{"formula": "ZnMnCdTe₃", "sg": "Imm2, no. 44", "xc": "DFT-LDA", "largest atomic spin magnetic moment [μB]": 4.534}